According to PBEsol, the band of the antisymmetric deformation of CH3 bonded to C (2 modes per cell) at the reacting site before the step O-Ru(EtCp)* + N2H4 → O-Ru(NHNH2)* + EtCpH (earlier: Ru(EtCp)(dmpd) binds at O-H and loses dmpd as Hdmpd; dmpd = 2,4-dimethylpentadienyl) on SiO2(101) (α-cristobalite, 4.9 single silanols/nm²) (1.6 nm² supercell) (remark: such values missed their lab check in r2SCAN+rVV10; another conformer than in r2SCAN+rVV10) has an intensity-weighted harmonic frequency ΣI_iω_i/ΣI_i of 1426 1/cm.
At the r²SCAN level, an additional nickel atom in the amorphous InGaZnO4 matrix (+2 charge state, Fermi level at the middle of the gap, averaged over supercells using the most stable site in each) (remark: not checked against measurements; a learned potential made the glass) shows a solution energy with respect to elemental bulk Ni of -1.59 eV and an E_sol (ref. free Ni atom) of -6.18 eV.
According to r2SCAN+rVV10, the reaction Si-C + HCl → Si-Cl + H-C of one molecule with one Si-C bond in H-free a-SiO_xC_y with 9 at.% C (cell composition Si42C10O64) (local environment of one typical 1.89 Å bond: 2 O and 2 C around the attacked Si, 4 Si around the leaving C, whose remaining bonds make 82°, 112° and 120° with that bond) (remark: barely checked against measurements; the glass is a bond-switching model; probably about 0.2 eV too low, to judge by coupled cluster on molecules) has an energy of the activated complex relative to the free gas and the bare glass of 2.79 eV and an E_act with respect to the molecule's most favorable state next to the bond of 3.23 eV.
At the r²SCAN level, B on Si's site near the interface of pseudomorphic Si0.75Ge0.25 on Si(001) (2.0 Å into the Si from interface 1, Si coordination 4) (remark: one site in one model; shallow levels aren't counted) shows a stable charge state across the Si0.75Ge0.25 band gap of -1 e.
According to optB88-vdW//rev-vdW-DF2, the decomposition of AlH(CH3)2* to Al(CH3)2* + H* over Al/Ir-terminated IrAl(110) in the presence of coadsorbed PF3 (2.9 nm⁻²) (1.02 nm² surface supercell) (remark: the same calculation in rev-vdW-DF2 missed its lab check on clean surfaces' barriers; a bond is so stretched that an adsorbate may be little more than its pieces; no saddle, as the path falls straight to the products) has a top of the proposed energy profile, referenced to the adsorbed reactant of 0.14 eV and a highest energy on the proposed pathway, referenced to products adsorbed on separate slabs of 0.28 eV.
At the r2SCAN+rVV10 level, the reaction Si-O + NH3 → Si-NH2 + H-O of one molecule with one Si-O bond in glassy ZrSiO4 (lowest value found among bonds of this type) (remark: this method missed its lab check on reaction energies; a learned potential made the glass; the search is unsure in glasses with a metal) shows a ΔE_rxn (vs. free molecule + empty glass, negative = favourable) of -1.07 eV.
At the HSE06 level, a complex of an oxygen-for-nitrogen substitution and a gallium-site vacancy in GaN (μ_tot(q = -1) = 1 μB, μ_tot(q = -2) = 0 μB) (remark: such values missed their lab check) shows a full width at half maximum of the emission band at 0 K for electron capture at charge -1 of 0.43 eV and a FWHM at 0 K of the luminescence from hole capture by a centre of charge -2 of 0.35 eV.
At the DD-r2SCAN level, a vacancy of O next to a vacancy of Zn in wurtzite ZnO (P63mc) (net spin 1 μB at charge +1 and 0 μB at charge 0) (remark: the carrier changes its orbital on the way; from an extrapolated curve; such barriers missed their lab check, and real ones can be far lower) shows a height of the crossing point above the initial-state minimum in the configuration coordinate diagram, hole capture at q = 0 of 0.01 eV.
At the r2SCAN ΔSCF level, a complex of an arsenic-for-tellurium substitution and a phosphorus-for-tellurium substitution in CdTe (charge +2, atom: As with 1 P at 2.34 Å, 2 Cd at 2.65 to 2.85 Å and 1 Te at 2.71 Å, part of the defect) (remark: such values missed their lab check) shows a ΔEB(As 3d) relative to As_Te (q = -1) of 2.26 eV, an initial-state As 3d binding-energy shift with respect to the As_Te defect with charge -1 of 2.24 eV and a final-state screening term in ΔEB(As 3d) relative to As_Te(q = -1) of 0.02 eV.
According to rev-vdW-DF2, MoO2I2 adsorbed on C2H5-precovered Mo(110) with 3.6 C2H5 per nm² (1.12 nm² surface supercell) (remark: this method missed its lab check on clean surfaces) has an adsorption energy E_ads (negative = bound) of -5.11 eV.
At the PBEsol level, Co diffusion along the (10-12)[1-210] symmetric tilt grain boundary in hcp Ru (remark: the same calculation in r2SCAN missed its lab check; may depend on the cell's width) shows an activation energy in the easiest direction minus the bulk value of -1.13 eV and a lowest grain-boundary diffusion activation energy relative to bulk, including the segregation energy of -1.68 eV.
At the DD-r2SCAN level, a complex of platinum on a lattice site and the carbon interstitial in Si (spin state with total moment 0 μB for defect charge 0 and 1 μB for defect charge -1, metastable form of the defect at charge 0) (remark: the same atoms are lower as another defect; a lower electronic state was found; the carrier changes its orbital on the way; such barriers missed their lab check, and real ones can be far lower) shows a Marcus barrier for electron capture in charge state 0 of 0.12 eV and a Marcus barrier for hole capture in charge state -1 of 0.01 eV.